Cu3Pt2Ba [P6/mmm]
functional: r²SCAN
density: 11.12 g/cc
average nearest-neighbor distance: 2.682 Å
a: 5.522 Å
length of lattice vector c: 4.061 Å
avg. NN distance at the Pt site (6 neighbors): 2.581 Å

Ge5SSe2Te2 [R3m], +1% biaxial strain in the (0001) plane
functional: HSE06
V/N: 24.6 Å3/atom

Ga3PAs2 [Cmc21]
functional: r²SCAN
formation energy from the elements: -0.47 eV/atom

aluminum monoxycarbide [P-4m2]
functional: LDA
V/N: 10.8 Å3/atom

AlCsS2 [C2/c]
functional: r2SCAN-L
formation energy from the elements: -1.53 eV/atom

Ag2CoSnS4 [I-42m]
functional: HSE06
remark: not the ground state
largest on-site spin moment: 2.594 μ_B

Ir2TiCa [P4/mmm]
functional: HSE06
near-Fermi-level density of states (DOS, window half-width ≈ 0.2 eV): 0.302 states/eV per atom

TiZrW2N4 [Amm2]
functional: AM05
V/N: 10.3 Å3/atom

Rb4NaH5 [R-3m]
functional: PET-MAD-S 1.6+D3(BJ) (machine-learned potential)
G_VRH: 8.51 GPa
Young's modulus (Voigt–Reuss–Hill average): 21.25 GPa
elastic stiffness constant C11: 20.89 GPa
elastic stiffness constant C12: 9.95 GPa
elastic stiffness constant C13: 9.80 GPa
elastic stiffness constant C33: 26.57 GPa

AlInGe2 [P4/mmm]
functional: PET-MAD-S 1.6 (machine-learned potential)
elastic stiffness constant C11: 47.97 GPa
elastic stiffness constant C12: 61.24 GPa
elastic stiffness constant C13: 42.74 GPa
elastic stiffness constant C33: 49.52 GPa
elastic stiffness constant C44: 9.53 GPa

Ba3STe2 [P-3m1]
functional: PBEsol on HSE06 bands+SOC
spherically averaged electron mobility μn (300 K): 44.45 cm²/(V s)
electron mobility in the ab plane at 300 K: 44.72 cm²/(V s)
c-axis electron mobility μn (300 K): 43.89 cm²/(V s)

Ir7Fe [Fm-3m]
functional: r²SCAN
remark: not the ground state; doubtful
near-Fermi-level density of states (DOS, window half-width ≈ 0.2 eV): 0.700 states/eV per atom

RhAuS2 [R-3m]
functional: r²SCAN
harmonic mean of the directional hole effective masses: 0.816 m_e
G_VRH: 36.58 GPa
Young's modulus (Voigt–Reuss–Hill average): 99.31 GPa
elastic stiffness constant C11: 151.4 GPa
elastic stiffness constant C12: 64.47 GPa

Ba2Sb2S5 [P21/c]
functional: TASK
remark: doubtful
electron effective mass m*: 0.73 m_e

Sn3S2I2 [C2/m]
functional: r²SCAN
remark: doubtful: it includes the strain energy of another functional's geometry
formation energy from the elements: -0.54 eV/atom

Ag2LiPd3O6 [P2/m]
functional: PBEsol+DMFT
largest long-lived d-shell local moment in the paramagnetic state: 0.012 μ_B
largest instantaneous d-electron local moment: 0.858 μ_B
mass enhancement factor: 1.019

Sn2Au2Ba [I4/mmm], on the lattice of BaAu2Ga2
functional: HSE06
lowest optical-branch frequency at the BZ center (negative for an imaginary mode): 51.95 cm^-1

AlGa3Sb4 [P3m1]
functional: r²SCAN
calculated bandgap: 0.45 eV

Cu2ScLuO2S2 [P4mm]
functional: TASK
harmonic mean of the directional hole effective masses: 1.037 m_e

Zn2MgC3N6 [C2/m]
functional: GGA-PBEsol
remark: doubtful: it relaxed to a cell whose proportions differ from the given one's by over 8%
average high-frequency dielectric constant: 4.395
average lattice thermal conductivity at 300 K: 5.401 W/mK
average κL at 300 K (isotopically pure): 5.424 W/mK
zero-frequency electronic refractive index (directional average): 2.096

Al2RbKO4 [I-4]
functional: r²SCAN
density: 3.368 g/cc
average nearest-neighbor distance: 2.032 Å
a: 5.540 Å
length of lattice vector c: 7.792 Å
average distance between Rb and its 4 nearest neighbours: 2.863 Å
average distance between K and its 4 nearest neighbours: 2.849 Å

AuLiS [Cmcm]
functional: LDA
static dielectric constant ε0: 14.9

TiHfTe4 [I-4m2]
functional: GGA-PBEsol
V/N: 27.9 Å3/atom

PtCoSi4 [P4/mmm]
functional: LAK
near-Fermi-level density of states (DOS, window half-width ≈ 0.2 eV): 0.205 states/eV per atom

Mo2Nb3 [Fmmm]
functional: HSE06
calculated bandgap: 0.00 eV

Ga3InPSb3 [Cm]
functional: GGA-PBEsol
remark: without LO-TO splitting
ω_max(Γ): 249 cm^-1

TiPb2S3Se3 [P3m1]
functional: rVV10
lowest optical-branch frequency at the BZ center (negative for an imaginary mode): -33.88 cm^-1

A15 vanadium-gallium [Pm-3n], on the lattice of V3Al
functional: MACE-MPA-0 (machine-learned potential)
remark: without LO-TO splitting
ω_max(Γ): 126 cm^-1

Zn4Se2STe [Pm]
functional: rVV10
V/N: 23.7 Å3/atom

CdSn5S6 [C2/m], on the lattice of Pb5CdS6
functional: SCAN+rVV10
calculated bandgap: 0.58 eV

Nb2CaO5 [Pmmn]
functional: PBEsol+DMFT
calculated bandgap: 0.00 eV

magnesium sesquicarbide [C2/m], -1.5% biaxial strain in the (100) plane
functional: HISS
calculated bandgap: 3.03 eV